Relaxed structures from a DFT study of a regular As-As bond near the interface of Al2O3 on As-terminated GaAs(001)

They can include metastable forms and reference structures, such as a clean host or a free molecule. Learned potentials proposed many of the starting structures, and made any amorphous part.

A periodic cell (Al56As56Ga48H4O78, charge -1, net moment 1 μB), relaxed in r2SCAN:
242
Lattice="11.3358 0 0 0 11.3358 0 -0.0883 -0.3394 31.3893" pbc="T T T"
As 9.679 3.396 0.034
H 8.205 7.987 0.177
As 3.787 3.556 0.257
As 1.135 6.505 0.255
As 1.12 0.491 0.419
As 6.741 0.574 0.448
H 0.076 5.448 0.506
As 7.178 6.878 0.467
As 10.248 9.998 0.528
As 4.962 10.177 0.699
Ga 8.674 5.084 1.528
Ga 11.276 2.435 1.567
Ga 5.583 2.483 1.615
Ga 2.746 5.242 1.661
Ga 0.016 8.114 1.725
Ga 2.906 11.048 1.862
Ga 8.498 11.007 1.939
Ga 5.79 8.239 1.979
As 7.094 3.868 3.033
As 1.359 3.825 3.125
As 4.212 6.715 3.09
As 9.888 6.673 3.096
As 9.956 1.123 3.231
As 1.492 9.489 3.177
As 4.254 1.168 3.264
As 7.199 9.556 3.418
Ga 5.681 5.296 4.48
Ga 11.312 5.269 4.532
Ga 2.78 2.518 4.63
Ga 8.484 2.514 4.576
Ga 2.845 8.081 4.615
Ga 0.036 10.954 4.559
Ga 5.66 11.021 4.649
Ga 8.574 8.038 4.681
As 1.411 1.039 6.03
As 7.1 1.089 6.036
As 4.256 3.931 5.99
As 9.895 3.909 6.021
As 1.405 6.668 6.001
As 7.06 6.67 6.021
As 9.978 9.535 6.023
As 4.24 9.552 6.021
Ga -0.022 2.461 7.418
Ga 5.658 2.504 7.417
Ga 2.838 5.306 7.441
Ga 0.032 8.115 7.429
Ga 5.667 8.141 7.421
Ga 2.829 10.968 7.45
Ga 8.523 10.966 7.416
Ga 8.484 5.292 7.455
As 4.256 1.075 8.845
As 1.405 3.875 8.848
As 9.914 6.73 8.846
As 7.092 9.557 8.844
As 9.913 1.051 8.864
As 7.063 3.889 8.875
As 4.245 6.744 8.86
As 1.417 9.534 8.864
Ga 2.829 2.473 10.275
Ga 8.483 2.468 10.277
Ga -0.023 5.297 10.256
Ga 5.663 5.336 10.275
Ga 2.829 8.143 10.295
Ga 8.501 8.138 10.271
Ga -0.017 10.938 10.268
Ga 5.687 11.005 10.257
As 1.406 1.022 11.662
As 7.101 1.057 11.727
As 4.242 3.932 11.685
As 9.855 3.932 11.69
As 1.396 6.697 11.692
As 7.096 6.727 11.716
As 9.882 9.549 11.719
As 4.255 9.599 11.669
Ga 11.262 2.437 12.992
Ga 5.702 2.556 13.081
Ga 2.807 5.304 13.142
Ga 11.274 8.074 13.095
Ga 5.693 8.21 13.061
Ga 2.847 10.993 13.12
Ga 8.463 5.318 13.221
Ga 8.5 10.971 13.194
As 1.355 3.765 14.421
As 9.955 1.088 14.53
As 4.27 1.181 14.463
As 4.292 6.81 14.484
As 1.387 9.489 14.451
As 7.039 9.539 14.603
As 7.043 3.884 14.667
As 9.915 6.721 14.654
Ga 11.227 5.029 15.905
Ga 2.835 8.175 15.913
Ga 0.114 10.976 15.893
Ga 5.663 11.133 15.899
Ga 2.806 2.492 15.96
Ga 5.492 5.308 16.004
Ga 8.534 2.429 16.072
Ga 8.541 8.22 16.105
As 1.93 6.051 17.003
As 9.577 10.144 17.134
As 3.696 10.212 17.154
As 1.851 0.627 17.381
As 3.712 4.327 17.418
As 7.036 1.027 17.542
As 10.104 3.6 17.51
As 7.043 6.702 17.485
H 5.942 2.117 17.71
H 1.454 6.274 18.425
Al 8.667 5.217 18.601
Al 10.012 9.868 19.412
Al 4.223 10.322 19.504
O 9.713 6.125 19.691
Al 6.365 7.442 19.687
O 10.867 8.354 19.957
O 5.058 8.798 20.009
O 5.29 0.346 20.112
O 8.384 10.171 20.121
O 8.15 4.363 20.181
O 2.198 7.527 20.214
O 2.558 10.346 20.193
Al 7.243 0.163 20.295
O 2.707 2.007 20.309
O 5.07 6.317 20.346
Al 1.451 0.597 20.431
Al 1.16 9.102 20.392
O 0.042 10.68 20.4
O 5.443 3.304 20.484
O 8.209 1.642 20.593
Al 4.423 1.845 20.626
O 0.23 1.988 20.62
O 0.323 4.653 20.64
Al 3.911 7.615 20.671
O 2.809 4.702 20.783
Al 1.523 5.937 20.776
O 7.718 7.773 20.769
Al 7.203 3.11 20.877
Al 9.858 4.779 20.936
Al 9.567 7.441 20.911
Al 1.509 3.296 20.96
Al 4.561 4.796 21.139
Al 9.954 1.682 21.3
Al 7.846 9.252 21.853
O 9.656 3.288 22.085
O 9.578 8.922 22.146
O 7.191 10.938 22.135
O 9.709 6.083 22.173
O 1.034 9.077 22.167
O 1.73 0.639 22.305
O 4.398 1.692 22.398
O 3.731 7.787 22.401
Al 10.905 10.141 22.405
O 10.106 0.415 22.499
O 1.308 6.391 22.498
O 6.963 2.903 22.663
O 4.812 4.923 22.817
O 1.466 3.463 22.901
Al 3.352 0.381 23.024
Al 2.052 7.934 23.014
O 4.165 10.277 22.977
O 6.674 8.542 23.168
Al 4.927 8.816 23.262
Al 8.556 3.066 23.454
Al 1.333 1.826 23.611
Al 5.516 2.36 23.578
Al 1.298 5.09 23.706
Al 7.553 0.181 23.775
Al 9.524 5.958 23.898
O 11.208 10.359 24.197
O 8.627 1.545 24.258
O 8.493 4.528 24.377
O 6.055 0.853 24.459
O 2.737 1.128 24.509
Al 4.599 5.123 24.545
O 8.749 7.412 24.466
Al 10.054 0.423 24.594
O -0.053 1.825 24.64
O 11.084 5.399 24.644
O 2.716 5.647 24.605
O 8.673 10.406 24.601
O 2.052 8.517 24.663
Al 6.732 7.684 24.827
O 4.926 3.353 24.857
O 4.91 8.242 24.929
O 6.299 5.965 25.057
Al 9.117 8.88 25.387
Al 0.772 9.538 25.412
Al 7.504 4.916 25.841
Al 3.474 9.009 25.812
O 4.258 10.584 26.011
Al 5.643 0.31 26.124
Al 2.86 0.563 26.212
O 7.553 8.527 26.28
O 10.73 8.762 26.309
Al -0.033 2.002 26.446
O 4.151 5.048 26.447
Al 2.717 6.031 26.393
O 1.906 10.372 26.394
O 10.298 0.512 26.514
Al 10.811 5.147 26.479
O 8.981 5.659 26.624
Al 4.723 3.394 26.664
O 4.479 1.541 26.814
O 1.715 1.926 26.78
O 6.555 3.809 26.905
O 10.581 3.5 26.953
O 1.115 5.63 26.975
O 3.141 7.69 26.958
O 7.009 0.058 27.077
Al 7.704 8.458 28.013
Al 11.101 8.726 28.151
Al 10.319 0.317 28.298
O 3.7 3.173 28.38
Al 8.832 5.674 28.405
Al 1.772 2.411 28.527
O 7.455 6.789 28.567
O 9.385 8.682 28.619
Al 4.428 1.427 28.75
O 11.207 1.797 28.654
Al 6.794 3.586 28.691
O 10.538 5.525 28.7
O 1.023 7.641 28.694
O 0.213 10.376 28.683
Al 6.916 0.188 28.824
Al 2.936 7.735 28.752
O 8.449 4.047 28.878
Al 1.032 5.762 28.931
O 5.095 -0.214 28.985
O 2.661 0.902 28.974
O 6.185 1.982 29.002
O 2.902 5.915 29.04
O 8.804 0.049 29.149
Al 10.554 3.547 29.068
O 1.064 3.912 29.136
O 4.826 7.799 29.24
O 5.627 4.88 29.27
O 7.054 9.519 29.266
O 2.942 9.444 29.367
Al 3.885 4.499 29.601
Al 1.776 10.786 29.575
Al 6.043 6.564 29.66
Al 4.768 9.556 29.724
Al 8.735 9.796 30.023

A periodic cell (Al56As56Ga48H4O78), relaxed in r2SCAN:
242
Lattice="11.3358 0 0 0 11.3358 0 -0.0883 -0.3394 31.3893" pbc="T T T"
As 9.885 3.721 0.125
As 3.701 3.519 0.274
As 1.131 6.52 0.281
As 7.526 7.321 0.304
As 0.882 0.383 0.394
As 6.689 0.555 0.467
As 10.311 10.043 0.588
H 0.09 5.501 0.673
As 4.902 10.182 0.711
Ga 8.495 5.383 1.537
Ga 5.521 2.492 1.621
Ga 11.269 2.44 1.709
Ga 2.773 5.267 1.681
Ga 0.055 8.115 1.797
Ga 5.891 8.225 1.87
Ga 2.815 11.008 1.877
Ga 8.451 11.044 1.994
As 7.061 3.921 2.986
As 4.259 6.755 3.046
As 9.88 6.72 3.141
As 4.182 1.17 3.247
As 1.364 3.868 3.156
As 1.473 9.494 3.246
As 9.907 1.147 3.28
As 7.162 9.568 3.428
Ga 5.661 5.323 4.478
Ga 8.438 2.591 4.582
Ga 11.291 5.296 4.567
Ga 2.888 8.08 4.621
Ga 0.014 10.976 4.611
Ga 5.623 11.041 4.642
Ga 2.767 2.535 4.658
Ga 8.551 8.081 4.711
As 7.066 1.127 6.017
As 9.874 3.936 6.036
As 4.247 3.956 5.992
As 1.413 6.691 5.999
As 7.044 6.686 6.024
As 4.235 9.572 6.034
As 1.394 1.064 6.051
As 9.954 9.564 6.051
Ga 5.641 2.529 7.428
Ga 11.293 2.482 7.44
Ga 0.029 8.134 7.438
Ga 5.658 8.156 7.436
Ga 8.492 11.006 7.423
Ga 2.827 5.322 7.454
Ga 8.464 5.319 7.473
Ga 2.816 10.982 7.466
As 4.245 1.093 8.848
As 9.908 6.749 8.847
As 7.078 9.58 8.845
As 9.891 1.072 8.872
As 1.392 3.893 8.853
As 7.05 3.906 8.882
As 4.233 6.759 8.867
As 1.407 9.549 8.873
Ga 2.816 2.487 10.282
Ga 8.467 2.487 10.293
Ga 11.301 5.313 10.267
Ga 5.651 5.351 10.284
Ga 2.818 8.156 10.309
Ga 8.493 8.158 10.273
Ga 5.673 11.021 10.267
Ga 11.303 10.953 10.274
As 1.395 1.034 11.661
As 7.089 1.068 11.733
As 4.233 3.942 11.685
As 9.846 3.945 11.697
As 1.387 6.707 11.698
As 7.089 6.742 11.713
As 4.246 9.611 11.674
As 9.873 9.561 11.72
Ga 11.254 2.447 12.998
Ga 5.689 2.566 13.088
Ga 2.802 5.311 13.147
Ga 11.263 8.084 13.099
Ga 5.687 8.219 13.065
Ga 2.836 11.005 13.125
Ga 8.451 5.331 13.226
Ga 8.492 10.978 13.199
As 1.356 3.77 14.422
As 1.381 9.495 14.446
As 9.951 1.091 14.53
As 4.26 1.189 14.469
As 4.29 6.814 14.484
As 7.035 9.543 14.606
As 7.035 3.892 14.668
As 9.904 6.73 14.656
Ga 11.225 5.036 15.895
Ga 2.83 8.179 15.906
Ga 0.111 10.976 15.894
Ga 5.658 11.136 15.896
Ga 2.796 2.495 15.974
Ga 5.485 5.311 16.01
Ga 8.53 2.432 16.07
Ga 8.533 8.225 16.116
As 1.918 6.065 16.998
As 9.579 10.144 17.141
As 3.7 10.2 17.147
As 1.85 0.615 17.385
As 3.698 4.342 17.425
As 7.035 1.027 17.537
As 10.121 3.591 17.493
As 7.042 6.689 17.498
H 5.938 2.115 17.707
H 1.437 6.301 18.416
Al 8.69 5.206 18.584
Al 10.029 9.841 19.413
Al 4.233 10.258 19.498
O 9.727 6.11 19.686
Al 6.385 7.391 19.72
O 10.89 8.328 19.961
O 5.058 8.73 20.019
O 5.302 0.284 20.095
O 8.176 4.333 20.149
O 8.399 10.132 20.123
O 2.227 7.493 20.233
O 2.566 10.31 20.177
Al 7.258 0.124 20.29
O 2.719 1.982 20.275
Al 1.469 0.566 20.418
O 5.467 3.243 20.426
O 5.118 6.253 20.449
Al 1.181 9.072 20.395
O 0.053 10.652 20.413
O 8.245 1.599 20.567
Al 4.434 1.788 20.584
O 0.249 1.958 20.61
O 0.344 4.627 20.62
Al 3.933 7.549 20.709
Al 7.233 3.066 20.818
O 2.831 4.68 20.806
Al 1.537 5.91 20.778
O 7.734 7.743 20.792
Al 1.523 3.264 20.94
Al 9.876 4.755 20.919
Al 9.582 7.419 20.913
Al 4.582 4.695 21.135
Al 9.975 1.655 21.289
Al 7.86 9.234 21.866
O 9.684 3.267 22.069
O 7.193 10.918 22.124
O 9.725 6.054 22.166
O 9.595 8.899 22.153
O 1.056 9.053 22.172
O 1.761 0.614 22.292
O 4.399 1.685 22.356
O 3.755 7.711 22.445
Al 10.924 10.117 22.394
O 10.137 0.399 22.504
O 1.313 6.366 22.501
O 6.997 2.9 22.599
O 1.468 3.438 22.888
O 4.836 4.536 22.851
Al 3.392 0.383 23.029
Al 2.061 7.908 23.023
O 4.13 10.236 22.961
O 6.671 8.519 23.172
Al 4.928 8.802 23.275
Al 8.56 3.059 23.419
Al 5.444 2.586 23.464
Al 1.334 1.795 23.579
Al 1.298 5.056 23.692
Al 7.5 0.221 23.759
Al 9.52 5.938 23.888
O 8.629 1.546 24.235
O 11.189 10.318 24.201
O 6.014 0.933 24.406
O 8.48 4.512 24.363
Al 10.036 0.404 24.543
O 2.737 1.133 24.503
O 8.745 7.391 24.465
O -0.044 1.795 24.622
Al 4.588 5.059 24.581
O 11.085 5.372 24.638
O 2.744 5.605 24.582
O 8.639 10.412 24.572
O 2.046 8.473 24.68
Al 6.726 7.669 24.829
O 4.912 8.236 24.947
O 4.937 3.323 24.95
O 6.272 5.935 25.019
Al 9.107 8.887 25.351
Al 0.768 9.509 25.414
Al 7.484 4.893 25.829
Al 3.475 9.012 25.819
O 4.262 10.597 25.971
Al 5.632 0.364 26.059
Al 2.864 0.547 26.189
O 7.559 8.521 26.27
O 10.714 8.744 26.311
Al -0.03 1.97 26.406
Al 2.716 6.038 26.37
O 1.917 10.344 26.389
O 10.285 0.502 26.505
O 4.133 5.043 26.485
Al 10.808 5.136 26.462
O 8.972 5.609 26.612
Al 4.71 3.388 26.725
O 1.698 1.87 26.819
O 4.448 1.526 26.85
O 10.603 3.476 26.948
O 6.984 0.091 27.038
O 6.548 3.834 26.958
O 1.118 5.62 26.958
O 3.145 7.682 26.97
Al 7.698 8.415 28.001
Al 11.086 8.688 28.139
Al 10.296 0.3 28.28
O 3.703 3.161 28.419
Al 8.81 5.649 28.392
O 7.409 6.736 28.489
Al 1.748 2.383 28.556
O 11.159 1.78 28.699
Al 6.795 3.575 28.727
O 10.528 5.507 28.659
O 1.015 7.616 28.699
O 9.379 8.626 28.65
O 0.187 10.348 28.663
Al 6.902 0.15 28.779
Al 4.419 1.403 28.767
Al 2.944 7.707 28.763
Al 10.536 3.541 28.946
O 8.484 3.995 28.901
Al 1.028 5.743 28.907
O 5.084 -0.239 28.987
O 6.186 1.963 29.025
O 2.635 0.898 29.075
O 1.035 3.897 29.124
O 2.888 5.896 29.087
O 8.796 0.018 29.161
O 7.062 9.514 29.235
O 4.818 7.78 29.28
O 5.649 4.866 29.376
O 2.919 9.424 29.373
Al 3.893 4.49 29.639
Al 1.739 10.747 29.552
Al 6.086 6.574 29.732
Al 4.743 9.54 29.735
Al 8.731 9.745 30.02
H 8.709 2.322 31.38

A periodic cell (Al56As56Ga48H4O78), relaxed in r2SCAN:
242
Lattice="11.3358 0 0 0 11.3358 0 -0.0883 -0.3394 31.3893" pbc="T T T"
As 9.46 3.319 0.223
As 7.594 1.511 0.322
As 3.775 3.515 0.263
As 1.047 6.423 0.271
As 7.506 7.209 0.342
As 0.857 0.377 0.38
H 11.327 5.385 0.606
As 10.321 10.017 0.588
As 4.625 9.893 0.758
H 5.616 10.985 1.072
Ga 5.679 2.612 1.59
Ga 8.411 5.241 1.583
Ga 2.734 5.207 1.668
Ga 11.148 2.392 1.763
Ga 0.003 8.046 1.793
Ga 5.856 8.093 1.894
Ga 2.702 10.955 1.906
Ga 8.55 11.201 1.939
As 4.225 1.153 3.118
As 1.32 3.83 3.137
As 4.215 6.679 3.089
As 9.826 6.663 3.129
As 7.018 3.95 3.165
As 1.401 9.436 3.277
As 7.154 9.641 3.275
As 9.963 1.092 3.429
Ga 2.797 2.493 4.584
Ga 8.433 2.556 4.648
Ga 5.608 5.331 4.591
Ga 11.271 5.281 4.567
Ga 2.868 8.056 4.631
Ga 8.516 8.133 4.628
Ga 5.612 11.035 4.585
Ga 0.033 10.909 4.713
As 7.035 1.086 6.031
As 4.202 3.91 6.022
As 1.393 6.666 6.01
As 7.039 6.743 6.02
As 4.237 9.566 6.01
As 1.44 1.052 6.053
As 9.877 3.926 6.06
As 9.914 9.521 6.081
Ga 5.623 2.5 7.442
Ga 11.311 2.466 7.439
Ga 5.647 8.169 7.445
Ga 8.467 10.982 7.442
Ga 2.798 5.295 7.471
Ga 8.456 5.338 7.462
Ga 0.007 8.101 7.453
Ga 2.837 10.967 7.472
As 4.244 1.071 8.877
As 9.891 1.056 8.863
As 1.38 3.873 8.881
As 7.042 3.905 8.865
As 4.222 6.747 8.859
As 9.896 6.73 8.873
As 1.402 9.535 8.863
As 7.063 9.57 8.876
Ga 2.813 2.47 10.3
Ga 8.466 2.484 10.278
Ga 5.644 5.342 10.279
Ga 11.289 5.295 10.287
Ga 2.81 8.143 10.305
Ga 8.483 8.146 10.291
Ga 11.302 10.939 10.27
Ga 5.67 11.011 10.297
As 1.388 1.017 11.67
As 7.095 1.068 11.737
As 4.232 3.934 11.69
As 9.835 3.929 11.708
As 1.383 6.697 11.703
As 7.079 6.726 11.722
As 4.236 9.594 11.683
As 9.873 9.552 11.725
Ga 11.249 2.434 13.004
Ga 5.692 2.561 13.093
Ga 11.262 8.075 13.104
Ga 5.68 8.206 13.073
Ga 2.831 10.99 13.133
Ga 2.801 5.303 13.151
Ga 8.444 5.319 13.234
Ga 8.495 10.975 13.202
As 1.354 3.76 14.424
As 9.951 1.083 14.539
As 4.261 1.18 14.469
As 4.285 6.803 14.495
As 1.378 9.482 14.458
As 7.036 9.536 14.604
As 7.033 3.882 14.68
As 9.904 6.718 14.659
Ga 11.226 5.026 15.9
Ga 2.828 8.169 15.919
Ga 0.111 10.968 15.9
Ga 5.661 11.129 15.896
Ga 2.798 2.487 15.974
Ga 5.483 5.303 16.019
Ga 8.532 2.425 16.078
Ga 8.535 8.218 16.113
As 1.917 6.052 17.011
As 9.576 10.139 17.14
As 3.703 10.195 17.149
As 1.853 0.61 17.388
As 3.699 4.329 17.431
As 7.036 1.019 17.541
As 10.121 3.586 17.501
As 7.044 6.689 17.498
H 5.938 2.105 17.712
H 1.429 6.271 18.431
Al 8.695 5.214 18.583
Al 10.042 9.852 19.409
Al 4.248 10.268 19.496
O 9.738 6.122 19.678
Al 6.401 7.401 19.718
O 10.907 8.339 19.954
O 5.075 8.74 20.017
O 5.314 0.293 20.094
O 8.416 10.146 20.125
O 8.185 4.35 20.154
O 2.246 7.507 20.224
O 2.583 10.323 20.177
Al 7.272 0.137 20.285
O 2.736 1.996 20.271
Al 1.486 0.579 20.41
O 5.482 3.254 20.427
O 5.135 6.263 20.449
Al 1.2 9.084 20.386
O 0.068 10.663 20.407
O 8.257 1.613 20.563
Al 4.451 1.798 20.582
O 0.265 1.971 20.605
O 0.359 4.641 20.614
Al 3.951 7.559 20.704
Al 7.247 3.079 20.821
O 2.848 4.694 20.798
Al 1.553 5.924 20.764
O 7.75 7.757 20.788
Al 1.54 3.279 20.932
Al 9.891 4.768 20.913
Al 9.597 7.433 20.905
Al 4.597 4.706 21.134
Al 9.989 1.671 21.281
Al 7.877 9.249 21.862
O 9.7 3.281 22.062
O 9.612 8.91 22.146
O 7.205 10.933 22.123
O 9.744 6.071 22.159
O 1.074 9.065 22.162
O 1.78 0.628 22.285
O 4.421 1.69 22.355
O 3.774 7.722 22.44
Al 10.941 10.129 22.378
O 10.148 0.411 22.492
O 1.334 6.38 22.49
O 7.013 2.911 22.603
O 1.492 3.456 22.878
O 4.85 4.543 22.852
Al 3.408 0.392 23.024
Al 2.079 7.922 23.013
O 4.142 10.244 22.974
O 6.687 8.534 23.171
Al 4.945 8.811 23.272
Al 8.579 3.074 23.417
Al 5.459 2.595 23.465
Al 1.362 1.814 23.569
Al 1.317 5.072 23.681
Al 7.516 0.233 23.757
Al 9.538 5.964 23.879
O 8.647 1.559 24.229
O 11.21 10.334 24.18
O 6.034 0.94 24.422
O 8.505 4.533 24.355
Al 10.06 0.419 24.515
O 2.759 1.143 24.499
O 8.752 7.409 24.464
O -0.025 1.823 24.595
Al 4.603 5.067 24.581
O 11.106 5.401 24.629
O 2.759 5.613 24.58
O 8.655 10.425 24.569
O 2.062 8.485 24.671
Al 6.739 7.688 24.831
O 4.929 8.253 24.946
O 4.94 3.327 24.95
O 6.285 5.952 25.01
Al 9.117 8.903 25.355
Al 0.784 9.527 25.394
Al 7.509 4.923 25.814
Al 3.487 9.021 25.814
O 4.275 10.602 26
Al 5.645 0.369 26.072
Al 2.878 0.563 26.19
O 7.572 8.538 26.283
O 10.736 8.754 26.294
Al -0.007 1.99 26.379
Al 10.826 5.162 26.447
Al 2.727 6.039 26.367
O 1.925 10.364 26.373
O 10.323 0.508 26.454
O 4.148 5.05 26.486
O 8.994 5.649 26.603
Al 4.728 3.395 26.726
O 1.719 1.901 26.799
O 4.462 1.531 26.868
O 10.602 3.495 26.909
O 6.575 3.862 26.931
O 1.135 5.617 26.967
O 3.154 7.685 26.958
O 6.966 0.063 27.082
Al 7.699 8.458 28.022
Al 11.116 8.685 28.116
Al 10.348 0.295 28.217
O 3.683 3.179 28.421
Al 8.831 5.698 28.382
Al 1.77 2.408 28.54
O 7.425 6.771 28.501
O 11.169 1.789 28.635
O 9.409 8.616 28.631
O 0.217 10.346 28.636
Al 6.825 3.616 28.698
O 10.54 5.517 28.657
O 1.035 7.62 28.703
Al 2.963 7.716 28.748
Al 6.953 0.216 28.819
Al 4.432 1.43 28.797
Al 10.502 3.527 28.864
O 8.524 4.021 28.859
Al 1.032 5.744 28.936
O 6.191 2.02 28.962
O 8.861 0.006 29.078
O 2.643 0.907 29.056
O 0.995 3.887 29.141
O 2.899 5.908 29.103
O 5.151 -0.173 29.171
O 5.662 4.886 29.334
O 4.847 7.806 29.262
O 2.945 9.448 29.325
O 7.119 9.545 29.315
Al 1.754 10.756 29.542
Al 3.916 4.506 29.639
Al 6.098 6.583 29.736
Al 4.748 9.554 29.766
Al 8.829 9.773 29.979

A periodic cell (Al56As56Ga48H4O78, charge -1, net moment 1 μB), relaxed in r2SCAN:
242
Lattice="11.3358 0 0 0 11.3358 0 -0.0883 -0.3394 31.3893" pbc="T T T"
H 8.213 2.095 0.143
As 3.7 3.527 0.242
As 10.181 3.997 0.177
As 7.154 1.016 0.314
As 1.577 6.878 0.251
As 7.476 7.275 0.327
As 0.862 0.341 0.386
H 11.264 5.078 0.356
As 4.044 9.26 0.646
As 10.342 9.976 0.591
Ga 8.482 5.357 1.532
Ga 5.547 2.497 1.551
Ga 11.304 2.418 1.688
Ga 2.788 5.3 1.667
Ga 0.132 8.04 1.791
Ga 5.763 8.116 1.854
Ga 2.716 10.826 1.883
Ga 8.511 11.076 1.924
As 7.052 3.898 3.001
As 4.191 1.063 3.097
As 1.394 3.855 3.134
As 9.889 6.689 3.113
As 4.278 6.638 3.167
As 9.938 1.136 3.281
As 7.106 9.591 3.265
As 1.372 9.466 3.356
Ga 11.294 5.261 4.546
Ga 2.822 2.473 4.561
Ga 8.436 2.558 4.561
Ga 5.684 5.256 4.553
Ga 2.878 8.044 4.629
Ga 8.52 8.119 4.596
Ga 5.618 11.017 4.574
Ga 11.316 10.973 4.673
As 1.425 1.066 6.034
As 7.051 1.091 5.995
As 4.247 3.871 6.002
As 9.873 3.91 6.024
As 1.397 6.656 6.006
As 7.075 6.702 6
As 4.243 9.557 6.012
As 9.892 9.544 6.05
Ga 5.642 2.477 7.433
Ga 11.306 2.469 7.421
Ga 2.82 5.274 7.433
Ga 8.477 5.319 7.449
Ga 0 8.111 7.414
Ga 5.663 8.142 7.412
Ga 2.825 10.965 7.444
Ga 8.458 10.984 7.422
As 4.231 6.732 8.838
As 1.395 9.533 8.845
As 4.242 1.06 8.862
As 9.889 1.054 8.851
As 1.387 3.872 8.862
As 7.052 3.895 8.859
As 9.905 6.732 8.855
As 7.061 9.56 8.858
Ga 2.813 2.465 10.281
Ga 8.469 2.478 10.27
Ga 5.648 5.333 10.265
Ga 11.3 5.299 10.267
Ga 2.811 8.135 10.275
Ga 8.485 8.142 10.272
Ga 11.298 10.936 10.254
Ga 5.663 10.996 10.279
As 1.385 1.014 11.659
As 7.09 1.06 11.724
As 4.229 3.931 11.681
As 9.839 3.931 11.693
As 1.386 6.699 11.693
As 7.079 6.724 11.711
As 9.87 9.55 11.717
As 4.228 9.585 11.672
Ga 11.247 2.433 12.992
Ga 5.688 2.555 13.079
Ga 2.796 5.302 13.142
Ga 11.262 8.075 13.095
Ga 5.676 8.203 13.062
Ga 2.825 10.985 13.121
Ga 8.445 5.318 13.22
Ga 8.488 10.972 13.191
As 1.343 3.762 14.419
As 9.942 1.086 14.531
As 4.255 1.176 14.458
As 4.279 6.805 14.49
As 1.371 9.485 14.458
As 7.026 9.537 14.599
As 7.028 3.882 14.667
As 9.902 6.718 14.652
Ga 11.215 5.025 15.904
Ga 2.822 8.171 15.919
Ga 0.1 10.975 15.898
Ga 5.651 11.132 15.895
Ga 2.794 2.488 15.958
Ga 5.479 5.303 16.009
Ga 8.52 2.426 16.072
Ga 8.529 8.218 16.104
As 1.917 6.045 17.006
As 9.563 10.142 17.137
As 3.687 10.21 17.156
As 1.841 0.626 17.385
As 3.699 4.32 17.421
As 7.024 1.025 17.541
As 10.094 3.593 17.509
As 7.036 6.695 17.487
H 5.929 2.114 17.709
H 1.436 6.262 18.428
Al 8.661 5.211 18.602
Al 10.009 9.867 19.413
Al 4.223 10.315 19.505
O 9.711 6.12 19.687
Al 6.364 7.434 19.69
O 10.866 8.352 19.954
O 5.056 8.789 20.006
O 5.293 0.337 20.118
O 8.384 10.168 20.127
O 8.147 4.359 20.186
O 2.2 7.521 20.214
O 2.558 10.342 20.194
Al 7.242 0.158 20.305
O 2.713 2.001 20.32
Al 1.454 0.593 20.436
O 5.074 6.308 20.358
Al 1.161 9.096 20.39
O 0.042 10.676 20.405
O 5.444 3.298 20.495
O 8.21 1.637 20.595
Al 4.429 1.837 20.64
O 0.234 1.985 20.626
O 0.324 4.65 20.643
Al 3.913 7.607 20.673
O 2.812 4.698 20.786
Al 1.526 5.932 20.779
O 7.717 7.77 20.769
Al 7.204 3.104 20.887
Al 9.858 4.776 20.935
Al 9.565 7.439 20.906
Al 1.513 3.293 20.963
Al 4.563 4.788 21.155
Al 9.955 1.68 21.302
Al 7.845 9.245 21.86
O 9.654 3.286 22.088
O 9.579 8.917 22.147
O 7.193 10.934 22.144
O 9.703 6.082 22.167
O 1.035 9.069 22.164
O 1.736 0.632 22.311
O 4.413 1.673 22.412
O 3.735 7.78 22.402
Al 10.907 10.137 22.399
O 10.106 0.412 22.5
O 1.317 6.387 22.502
O 6.965 2.883 22.673
O 4.807 4.902 22.834
O 1.476 3.46 22.901
Al 3.356 0.369 23.031
Al 2.057 7.933 23.014
O 4.17 10.267 22.982
O 6.678 8.534 23.174
Al 4.931 8.805 23.267
Al 8.557 3.062 23.46
Al 1.348 1.825 23.612
Al 5.529 2.329 23.602
Al 1.308 5.086 23.709
Al 7.559 0.171 23.785
Al 9.513 5.954 23.889
O 11.218 10.364 24.186
O 8.633 1.54 24.263
O 8.488 4.524 24.383
O 6.072 0.828 24.503
O 2.751 1.129 24.515
O 8.74 7.402 24.474
Al 10.066 0.422 24.581
O -0.039 1.829 24.638
Al 4.6 5.094 24.565
O 11.076 5.391 24.624
O 2.72 5.624 24.623
O 8.681 10.401 24.607
O 2.059 8.52 24.659
Al 6.726 7.677 24.842
O 4.949 3.323 24.881
O 4.915 8.235 24.933
O 6.295 5.956 25.067
Al 9.108 8.871 25.392
Al 0.777 9.537 25.4
Al 3.48 8.987 25.822
Al 7.502 4.918 25.855
O 4.258 10.564 26.03
Al 5.652 0.278 26.172
Al 2.871 0.549 26.212
O 7.55 8.533 26.289
O 10.73 8.752 26.287
Al -0.019 1.995 26.441
Al 10.8 5.147 26.443
Al 2.726 5.998 26.423
O 1.893 10.383 26.386
O 10.298 0.516 26.495
O 4.158 5.01 26.454
O 8.989 5.641 26.633
Al 4.739 3.363 26.691
O 1.723 1.909 26.8
O 4.479 1.505 26.861
O 10.585 3.499 26.941
O 6.568 3.811 26.932
O 3.135 7.665 26.947
O 1.098 5.612 26.95
O 6.964 0 27.191
Al 7.678 8.454 28.034
Al 11.102 8.692 28.115
Al 10.319 0.311 28.27
O 3.699 3.16 28.397
Al 8.825 5.682 28.423
Al 1.798 2.426 28.535
O 7.417 6.761 28.498
O 11.177 1.803 28.648
O 9.398 8.616 28.619
O 0.188 10.352 28.638
Al 6.802 3.596 28.717
O 10.536 5.524 28.708
O 1.018 7.615 28.666
Al 4.429 1.415 28.825
Al 2.949 7.721 28.752
Al 6.917 0.142 28.95
O 8.489 4.015 28.901
Al 1.035 5.754 28.889
O 6.176 1.998 29.018
Al 10.542 3.562 28.955
O 2.907 5.879 28.955
O 2.633 0.916 29.054
O 1.05 3.914 29.114
O 5.092 -0.21 29.203
O 8.862 0.013 29.172
O 4.843 7.82 29.2
O 2.906 9.482 29.198
O 5.647 4.887 29.33
O 7.128 9.521 29.338
Al 1.733 10.765 29.519
Al 3.9 4.503 29.603
Al 6.072 6.597 29.718
Al 4.643 9.537 29.835
Al 8.823 9.74 30.009
